Within PBEsol, a (100) film of YZnSn2 (about 9 Å thick) is found to have a density of states N(E) averaged over approximately E_F ± 0.2 eV of 0.530 states/eV per atom.

Within TM, the (110) surface of TiNbWAl (P4mm) (9.2 Å film) is found to have a density of states N(E) averaged over approximately E_F ± 0.2 eV of 0.830 states/eV per atom.